First-principles data

rock-salt VC (Fm-3m)
functional: r²SCAN+rVV10
mass density: 5.90 g/cm³
formation energy with respect to competing phases: 61 meV per atom
atomization energy per atom: 6.89 eV per atom
N(E_F): 0.53 per eV per atom
experiment: density = 5.71 g/cm³ (cubic, theoretical density), cohesive energy = 7.315 eV per atom (NaCl type)

KMoNaO4 (C2/m)
functional: r2SCAN
mass density: 3.24 g/cm³
formation energy with respect to competing phases: 44 meV per atom
atomization energy per atom: 4.92 eV per atom

BaGe2Ni2 (I4/mmm)
functional: r2SCAN
mass density: 6.54 g/cm³
atomization energy per atom: 4.31 eV per atom
N(E_F): 0.52 per eV per atom

N3Ta2 (P-4m2)
functional: r2SCAN
mass density: 13.14 g/cm³
formation energy with respect to competing phases: 43 meV per atom
atomization energy per atom: 7.30 eV per atom
N(E_F): 0.20 per eV per atom

zinc-blende GaSb (F-43m)
functional: r²SCAN+rVV10
mass density: 5.59 g/cm³
formation energy with respect to competing phases: -206 meV per atom
atomization energy per atom: 3.12 eV per atom
experiment: density = 5.62 g/cm³ (298 K), cohesive energy = 138.6 kcal/mol

In2ZrI6 (P21/c)
functional: r²SCAN+rVV10
mass density: 5.12 g/cm³
formation energy with respect to competing phases: -22 meV per atom
atomization energy per atom: 3.06 eV per atom

Ba2HgPt (Fm-3m)
functional: r2SCAN
mass density: 8.87 g/cm³
formation energy with respect to competing phases: 112 meV per atom
atomization energy per atom: 3.19 eV per atom
N(E_F): 0.82 per eV per atom

CaNd2Pd2 (R-3)
functional: r2SCAN
mass density: 6.85 g/cm³
formation energy with respect to competing phases: 14 meV per atom
N(E_F): 0.76 per eV per atom

BiNbTa2 (P4/mmm)
functional: r²SCAN+rVV10
mass density: 12.80 g/cm³
formation energy with respect to competing phases: 32 meV per atom
atomization energy per atom: 6.49 eV per atom
N(E_F): 0.80 per eV per atom

Al2LaPd3 (P6/mmm)
functional: r2SCAN
mass density: 7.75 g/cm³
atomization energy per atom: 4.80 eV per atom
N(E_F): 0.498 per eV per atom

Th2Ir2In (P4/mbm)
functional: r2SCAN
mass density: 13.83 g/cm³
formation energy with respect to competing phases: 31 meV per atom
atomization energy per atom: 6.63 eV per atom
N(E_F): 0.58 per eV per atom

F4LaO2Ta (P6_3/m)
functional: r²SCAN+rVV10
mass density: 6.22 g/cm³
atomization energy per atom: 6.59 eV per atom